wurtzite AlN (space group P6₃mc, no. 186), platinum-for-aluminum substitution, charge -1, spin 1, about Cs symmetry, nucleus: Al with 4 N at 1.82 to 1.90 Å, 3.04 Å from the atom with the most spin, mean of 2 alike; DFT-HSE06 (remark: the isotropic part lacks core polarization); smallest-magnitude principal component of A(²⁷Al) 5.31 MHz; intermediate-magnitude principal value of the ²⁷Al hyperfine tensor 5.81 MHz; principal ²⁷Al hyperfine coupling of largest magnitude 7.09 MHz
α-Al₂O₃, vacancy-hafnium pair (Vac_Al–Hf_Al), charge +1, spin 3/2, about C1 symmetry, nucleus: Al with 6 O at 1.83 to 1.96 Å, 3.71 Å from the atom with the most spin; DFT-HSE06 (remark: the ground state is unsure; the isotropic part lacks core polarization); smallest-magnitude principal component of A(²⁷Al) -11.7 MHz; intermediate-magnitude principal value of the ²⁷Al hyperfine tensor -12.1 MHz; principal ²⁷Al hyperfine coupling of largest magnitude -13.2 MHz